Computed values

With PBE0-D3(BJ), we obtain for gaseous HfFCl3 a Hf-F distance (centre to ligand) of 1.871 Å, a Hf-Cl distance (centre to ligand) of 2.309 Å, an intrinsic atomic orbital charge on the central Hf of 1.43 e and a Bader charge on the central Hf of 2.53 e.
Calculations on gaseous HfF3Cl⁺ (doublet, cation of: chlorotrifluorohafnium) with ωB97X-D3(BJ) yield a Hf-F distance (center to ligand) of 1.864 Å, a Hf-Cl distance of 2.641 Å, a smallest Cl-Hf-F angle of 99 degrees, a largest Cl-Hf-F angle of 108 degrees, a smallest F-Hf-F angle of 113 degrees and a largest F-Hf-F angle of 114 degrees.
Calculations on gaseous HfF4(NHMe2) with PBE0-D3(BJ) yield a Hf-F distance (centre to ligand) of 1.912 Å, a Hf-N distance (centre to ligand) of 2.413 Å, an intrinsic atomic orbital charge on the central Hf of 1.90 e and a Bader charge on the central Hf of 2.82 e.
With ωB97X-D3(BJ), we obtain for gaseous HfF2(NMe2) (name: (dimethylamido)difluorohafnium) a Hf-F distance (center to ligand) of 1.926 Å, a Hf-N distance of 2.006 Å, a F-Hf-F angle of 127 degrees and a F-Hf-N angle of 117 degrees.
With ωB97X-D3(BJ), we obtain for the transition state of the gas-phase silylation HfF4 + SiH4 → Hf(SiH3)F3 + HF (singlet path) a Hf-F distance (breaking bond) of 2.21 Å, a Hf-F Mayer bond order (breaking bond) of 0.39, a H-Si distance (breaking bond) of 2.00 Å, a H-Si Mayer bond order (breaking bond) of 0.25, a Hf-Si distance (forming bond) of 2.85 Å and a Hf-Si Mayer bond order (forming bond) of 0.65.
With ωB97X-D3(BJ), we obtain for the reaction HfF4(g) + SiH2Cl2(g) → Hf(SiHCl2)F3(g) + HF(g) a Hf-F distance (reacting bond in the first reactant) of 1.90 Å, a Hf-F Mayer bond order (reacting bond in the first reactant) of 0.98, a Hirshfeld charge on the Hf in the first reactant of 1.07 e, a H-Si distance (reacting bond in the second reactant) of 1.47 Å and a H-Si Mayer bond order (reacting bond in the second reactant) of 0.94.
Calculations on the gas-phase silyl-transfer TS leading from the reactants HfF4 and SiH2Cl2 to the products Hf(SiHCl2)F3 and HF (singlet path) with ωB97X-D3(BJ) yield a Hf-F distance (breaking bond) of 2.25 Å, a Hf-F Mayer bond order (breaking bond) of 0.34, a H-Si distance (breaking bond) of 2.00 Å, a H-Si Mayer bond order (breaking bond) of 0.29, a Hf-Si distance (forming bond) of 2.87 Å and a Hf-Si Mayer bond order (forming bond) of 0.40.
Calculations on the bimolecular gas-phase exchange HfF4 + Al(CH3)3 → Hf(CH3)F3 + Al(CH3)2F with ωB97X-D3(BJ) yield a Hf-F distance (reacting bond in the first reactant) of 1.90 Å, a Hf-F Mayer bond order (reacting bond in the first reactant) of 0.98, a Hirshfeld charge on the Hf in the first reactant of 1.07 e, a Al-C distance (reacting bond in the second reactant) of 1.96 Å, a Al-C Mayer bond order (reacting bond in the second reactant) of 1.05 and a Hirshfeld charge on the Al in the second reactant of 0.59 e.
Calculations on gaseous HfF2Cl2⁺ (doublet, cation of: dichlorodifluorohafnium) with ωB97X-D3(BJ) yield a Hf-F distance (center to ligand) of 1.858 Å, a Hf-Cl distance (center to ligand) of 2.402 Å, a Cl-Hf-Cl angle of 68 degrees, a smallest Cl-Hf-F angle of 116 degrees, a largest Cl-Hf-F angle of 117 degrees and a F-Hf-F angle of 115 degrees.
Calculations on a ligand-transfer intermediate in the gas-phase reaction HfF4 + AlH(CH3)2 → HfHF3 + Al(CH3)2F (singlet, with both the old and the new bonds) with ωB97X-D3(BJ) yield a Hf-F distance (bond that the reaction breaks) of 2.12 Å, a Hf-F Mayer bond order (bond that the reaction breaks) of 0.45, a Al-H distance (bond that the reaction breaks) of 1.74 Å, a Al-H Mayer bond order (bond that the reaction breaks) of 0.41, a Hf-H distance (bond that the reaction forms) of 1.99 Å and a Hf-H Mayer bond order (bond that the reaction forms) of 0.54.